| Crystal | Functional | Result |
|---|---|---|
| LaS(100) deposited on Pd3Sn(111) | r²SCAN+rVV10 | work of separation W_sep 1.95 J/m^2; minimum distance across the interface d_min 2.72 angstrom; work function of LaS minus that of Pd3Sn -2.76 eV |
| MgS(100) deposited on AgScO2(01-12) | r²SCAN+rVV10 | work of separation W_sep 0.617 J/m^2; minimum distance across the interface d_min 2.11 angstrom; interfacial dipole 0.401 eV |
| V2MoO8(010) deposited on rhombohedral Al2O3(0001) | r²SCAN+rVV10 | work of separation W_sep 1.00 J/m^2; minimum distance across the interface d_min 1.83 angstrom; interfacial dipole 0.489 eV |
| LiF(100) deposited on ScNiSb(110), coincidence cell 3 | r²SCAN+rVV10 | work of separation W_sep 0.460 J/m^2; minimum distance across the interface d_min 2.16 angstrom; interfacial dipole -1.89 eV |